Compound	Case	Functional	Remark	Result
bare (0001)-oriented Ru	band of the antisymmetric W-F stretch of F bonded to Ru and W (the lower in wavenumber of 2 such; one mode per cell) at the reacting site before the step WF5* → WF4* + F* (earlier: WF6 dissociates at its bond to F), cell covering 1.0 square nanometres	rev-vdW-DF2	-	mean length of the stretching bonds 2.033 Å
bare (111)-oriented Ir	band of the symmetric C-H stretch of CH3 bonded to C (the higher in wavenumber of 2 such; one mode per cell) at the reacting site after the step ZnEt2 → ZnEt* + Et*, cell covering 1.0 square nanometres	GGA-PBEsol	the product may have lower forms	mean length of the stretching bonds 1.106 Å
α-cristobalite SiO2(101) slab bearing 4.9 single silanols (≡Si-OH) per square nanometer of surface	band of the C-H stretch of CH3 bonded to N (the higher in wavenumber of 2 such; one mode per cell) at the reacting site after the step Zr-O-H* + Hf(NMe2)4 → Zr-O-Hf(NMe2)3* + HNMe2 (earlier: ZrCl4 binds at O-H and loses Cl as HCl, then H2O replaces the grafted group's Cl with OH, releasing HCl (three times)), cell covering 1.6 square nanometres	rev-vdW-DF2	the product may have lower forms	mean length of the stretching bonds 1.106 Å
amorphous Si3N4 slab bearing 4.3 NH2 and 4.3 NH per square nanometer of surface	band of the N-H stretch of hydrogen-bonded NH bonded to two Si (one mode per cell) at the reacting site before the step N-H* + Hf(NMe2)4 → N-Hf(NMe2)3* + HNMe2, cell covering 1.2 square nanometres	rev-vdW-DF2	one small patch, and a learned potential made the glass	mean length of the stretching bonds 1.027 Å
otherwise H-covered Si(110)	band of the Si-H stretch of SiH bonded to three Si (the lower in wavenumber of 2 such; one mode per cell) at the reacting site after the step SiH3CH3(g) → SiH3* + CH3* (at two bonded surface atoms (bare Si and bare Si)), 1.3 nm² cell	rev-vdW-DF2	the product may have lower forms	mean length of the stretching bonds 1.508 Å
hydroxylated monoclinic HfO2(001) slab carrying 7.6 bridging OH groups per square nanometer	band of the antisymmetric Hf-O stretch of OH bonded to two Hf (mixed with the symmetric Hf-O stretch of OH bonded to two Hf; Hf-O stretch of OH bonded to two Hf; 2 modes per cell) at the reacting site after the step O-H* + O-HfCl3* → (O)2HfCl2* + HCl (earlier: HfCl4 binds at O-H and loses Cl as HCl; one surface proton had also moved), cell covering 1.1 square nanometres	GGA-PBEsol	the product may have lower forms	mean length of the stretching bonds 2.133 Å
bare (110)-oriented Mo	band of the antisymmetric C-H stretch of CH3 bonded to In (2 modes per cell) at the reacting site after the step InMe3 → InMe2* + Me*, cell covering 1.1 square nanometres	r²SCAN+rVV10	the product may have lower forms	mean length of the stretching bonds 1.091 Å; Cartesian force constant between the bond's two atoms (along the bond) 31.0 eV/Å²
amorphous InGaZnO4 with a surface OH density of 6.9 nm⁻²	band of the Ga-O stretch of OH bonded to Ga (the lower in wavenumber of 2 such; one mode per cell) at the reacting site before the step O-H* + O-AlMe2* → (O)2AlMe* + CH4 (earlier: AlMe3 monomer binds at O-H and loses Me as CH4), cell covering 1.2 square nanometres	rev-vdW-DF2	one small patch, and a learned potential made the glass	mean length of the stretching bonds 1.841 Å
amorphous Si2N2O with 1.7 NH2, 3.4 OH and 3.4 NH per nm²	band of the O-H stretch of OH bonded to Si (one mode per cell), 1.2 nm² cell	GGA-PBEsol	one small patch, and a learned potential made the glass	mean length of the stretching bonds 0.973 Å
amorphous Al2O3 with a surface OH density of 7.2 nm⁻²	band of the O-H stretch of hydrogen-bonded OH bonded to two Al (the lower in wavenumber of 2 such; one mode per cell) at the reacting site after the step O-H* + HfCl4 → O-HfCl3* + HCl, cell covering 1.1 square nanometres	GGA-PBEsol	one small patch, and a learned potential made the glass; other bonds also changed, which the equation doesn't show; the product may have lower forms	mean length of the stretching bonds 1.043 Å
H/Ge(111) at 1 ML coverage (one H atop each surface Ge)	band of the Ge-H stretch of GeH bonded to three Ge (4 modes per cell) at the reacting site after the step Ge-H* + MoO2Cl2 → Ge-MoO2Cl* + HCl, cell covering 1.2 square nanometres	r²SCAN+rVV10	the product may have lower forms	mean length of the stretching bonds 1.541 Å; Cartesian force constant between the bond's two atoms (along the bond) 15.1 eV/Å²
hydroxylated (0001) surface of hexagonal La2O3 with 10.0 OH groups per square nanometer	band of the Hf-O stretch of OH bonded to Hf and two La (mixed with the skeletal bend at La bonded to eight O; one mode per cell) at the reacting site after the step O-HfCl3* + H2O → O-HfCl2(OH)* + HCl (earlier: HfCl4 binds at O-H and loses Cl as HCl), cell covering 1.2 square nanometres	GGA-PBEsol	one of several forms of this termination; the product may have lower forms	mean length of the stretching bonds 2.051 Å
hydroxylated bixbyite In2O3(111), with 3.4 bridging OH per nm²	band of the symmetric In-O stretch of OH bonded to three In (mixed with the In-O stretch of OH bonded to Hf and In; one mode per cell) at the reacting site after the step O-H* + HfCl4 → O-HfCl3* + HCl, 1.8 nm² cell	r²SCAN+rVV10	the product may have lower forms	mean length of the stretching bonds 2.281 Å; Cartesian force constant between the bond's two atoms (along the bond) 2.6 eV/Å²
bare Rh(111)	band of the symmetric Rh-N stretch of NH2 bonded to two Rh (2 modes per cell) at the reacting site after the step N2H4 → NH2* + NH2* (N2H4 dissociates at its N-N bond), 1.0 nm² cell	r²SCAN+rVV10	the product may have lower forms	mean length of the stretching bonds 2.059 Å; Cartesian force constant between the bond's two atoms (along the bond) 7.7 eV/Å²